Calculated properties

LaYRuPd in F$\bar{4}$3m, no. 216 | OFR2 | theoretical band gap 0.0 eV